Simulation summary

PBE0 run on m-HfO2, W–C complex (W_Hf–C_O) (remark: C_O–W_Hf(+5) has rearranged away from the named sites; C_O–W_Hf can rearrange into a lower defect) finished: pairing energy (positive means attraction) for (C_O–W_Hf)^{•••••} from C_O^{•••} + W_Hf^{••} = -0.27 eV